DFT results

Task: estimate the ωB97X-D3(BJ) result for gaseous SnHBr3⁺ (doublet, cation of: tribromohydridotin).
Answer: zero-point energy EZP 0.257 eV, lowest normal-mode frequency (harmonic) 64 cm⁻¹ and max. harmonic vib. freq. 2080 cm⁻¹

Task: estimate the RPBE//rev-vdW-DF2 result for CH3CH(CH3)NCH/Ni(111) (remark: the same calculation in rev-vdW-DF2 missed its lab check).
Answer: formation energy (gas-phase references: CH4, NH3, H2) 4.59 eV

Q: What does transition-state theory on PBEsol give for the Cu monomer on Ru(0001) with a quarter of the first-layer atoms replaced by Ga (remark: not checked against measurements; the added element's arrangement is assumed)?
A: The per-path rate constant for hopping in the lowest-barrier direction at 25 °C is 3.9e+06 s⁻¹, the per-path rate constant for hopping in the lowest-barrier direction at 100 °C is 5.3e+07 s⁻¹, the per-path rate constant for hopping in the lowest-barrier direction at 250 °C is 1e+09 s⁻¹ and the per-path rate constant for hopping in the lowest-barrier direction at 400 °C is 5.4e+09 s⁻¹.

Q: What does HISS give for the N_O defect in amorphous InGaZnO4 with a low mass density of 5.53 g cm⁻³ (O site, original bond lengths Zn–O 1.82 Å, Ga–O 1.90 Å, In–O 2.21 and 2.49 Å) (remark: a learned potential made the glass; not checked against measurements, and a related check on crystals missed; one site in one model)?
A: The reaction energy for filling the oxygen vacancy with ½N2 (charge state 0 → -1, Fermi level at the CBM, negative if favorable) is -0.92 eV and the reaction energy for filling the oxygen vacancy with ½N2 (charge state +2 → -1, Fermi level at the CBM, negative if favorable) is -1.94 eV.